Computed values

oxygen interstitial close to the amorphous HfO2/amorphous SiO2 interface (d = 6.0 Å from interface 1 into a-HfO2, bonding: 2 O (q = +2), 3 Hf (q = -2)) was studied in HISS (remark: one site in one model; a metastable level in HSE06; includes a wider rearrangement of the stack; the defect moves or rebonds away from this site; not converged with the cell's size; its depth differs with its charge; the same calculation in HSE06 missed its lab check), where its Fermi level above the amorphous HfO2 VBM at which charge states +1 and -2 have equal formation energy equals 1.95 eV, its Fermi level above the amorphous HfO2 VBM at which charge states 0 and -1 have equal formation energy equals 2.24 eV and its Fermi level above the amorphous HfO2 VBM at which charge states -1 and -2 have equal formation energy equals 1.74 eV.